orthorhombic MoTi₄GeSi₂ (Imm2, #44), biaxially strained by +2.4% in the (001) plane, cell otherwise fixed
functional: r2SCAN+SOC
DOS within ~0.2 eV of EF: 0.597 states/eV per atom